Calculated properties

| Crystal | Case | Theory | Remark | Result |
|---|---|---|---|---|
| polar Pca2₁ ZrO2 with cation-site fractions of 3.12% Sr and 6.25% Nb | zero pressure, single Zr29Nb2SrO64 SQS realization, uniform (no nucleation or domain walls) switching via Pbcm with through-plane O displacement past the cations | HSE06 on r²SCAN+rVV10 geometries | - | computed E_gap (at the transition state) 4.8 eV |
| 1L GaInSe3 (α-In2Se3 prototype, bottom→top Se-Ga-Se-In-Se) | polar start, lower cation fourfold and upper cation sixfold coordinated, relaxed | HSE06 on r²SCAN+rVV10 geometries | not checked against measurements | computed E_gap 1.2 eV |
| layered hexagonal (held flat) AlN with Ca on 16.7% of the cation sites and Hf on 16.7% of the cation sites | clamped to the wurtzite phase's (0001) plane at -2% biaxial strain, one quasi-random Al32Ca8Hf8N48 cell | HSE06 on r²SCAN+rVV10 geometries | this method missed its lab check | computed E_gap (counting any defect levels) 2.6 eV |
| monoclinic P21/c HfO2 with 1.56% anion-site C doping and 1.56% of O sites vacant for charge compensation | fully relaxed Hf32CO62 supercell | HSE06 on r²SCAN+rVV10 geometries | not checked against measurements | computed E_gap (counting any defect levels) 3.7 eV |